Calculated properties

A surface Mo atom (bonded to 10 Mo, and to Cl of the adsorbate; level with the adsorbate-free surface's top heavy atom; one of 3 alike) beside intact adsorbed WOCl4 on Mo(110) (clean surface) (coverage 0.89 per nm²) was studied in r2SCAN ΔSCF on r2SCAN+rVV10 geometries (remark: its lab check passed, but had no case like this; partly dissociated, with a bond stretched by over 18%; at best metastable, as a reacted form is lower), where its EB(Mo 3d5/2) (EF = 0, calibrated to one experimental line) equals 227.80 eV, its EB(Mo 3d5/2) − EB(substrate Mo 3d5/2) equals -0.10 eV, its Mo 3d5/2 CLS in the initial-state approximation, relative to the substrate peak equals 0.02 eV and its Mo 3d5/2 final-state shift vs. the substrate line equals -0.12 eV.